PBEsol on HSE06 geometries run on diamond cubic Si (Fd-3m), N on Si's site next to Pt on Si's site, charge 0, spin 1/2, about C1 symmetry, nucleus: Si with 3 Si at 2.35 to 2.36 Å and 1 Pt at 2.37 Å, 2.37 Å from the atom with the most spin (remark: this charge is never the stable one) finished: Voronoi spin population of the atom = 0.139 electrons
r2SCAN on HSE06 geometries run on beta-Si3N4 (P6_3/m), Ti in an interstitial position, charge +2, spin 1, about S6 symmetry, nucleus: Ti with 6 N at 2.39 Å, part of the defect and with the most spin finished: Voronoi spin population of the atom = 1.747 electrons
r2SCAN on HSE06 geometries run on wurtzite GaN (P63mc), interstitial Ni, charge +1, spin 1/2, about Cs symmetry, nucleus: Ga with 4 N at 1.90 to 2.10 Å and 1 Ni at 2.31 Å, 2.31 Å from the atom with the most spin, mean of 2 alike finished: Voronoi spin population of the atom = -0.002 electrons
r2SCAN on HSE06 geometries run on monoclinic ZrO2 (P2_1/c), O-site Cl, charge 0, spin 1/2, on the O site with 3 Zr at a mean 2.09 Å, about C1 symmetry, nucleus: Zr with 7 O at 2.06 to 2.30 Å, 5.58 Å from the atom with the most spin finished: Voronoi spin population of the atom = 0.006 electrons